DFT results

K2LaLuS4 (C2/m) / r²SCAN / harmonic average of the effective mass of holes over crystal directions 0.698 m_e
monoclinic InGaAl5As7 (Cm), under uniaxial strain of -2% in the [010] direction / PBE / harmonic average of the effective mass of holes over crystal directions 0.187 m_e / E_strained − E_unstrained 3.134 meV/atom / σ (uniaxial, tension positive) -2.056 GPa
rhombohedral ScGaAl2O6 (R3), under uniaxial strain of +1.5% in the [0001] direction / PBEsol (remark: doubtful) / harmonic average of the effective mass of holes over crystal directions 3.759 m_e
monoclinic In3Ga2AlN6 (Cm) / r²SCAN / harmonic average of the effective mass of holes over crystal directions 0.317 m_e
monoclinic Al7Ga2P3As6 (Cm), under uniaxial strain of -4.5% in the [100] direction / GLLB-SC / harmonic average of the effective mass of holes over crystal directions 0.284 m_e
wurtzite CdS (P63mc) / PBE / harmonic average of the effective mass of holes over crystal directions 0.339 m_e [experimental value: hole mass = 0.8 m_e (wurtzite)]
YSc2InN4 (P2/m), -0.5% uniaxial strain along [001] / PBE / harmonic average of the effective mass of holes over crystal directions 0.401 m_e / E_strained − E_unstrained 0.323 meV/atom / σ (uniaxial, tension positive) -1.489 GPa
cubic Na3SbO4 (P-43n), (111) plane strained biaxially by -1% / PW91 / harmonic average of the effective mass of holes over crystal directions 3.295 m_e / E_strained − E_unstrained 0.407 meV/atom / average in-plane stress (tensile positive) -0.366 GPa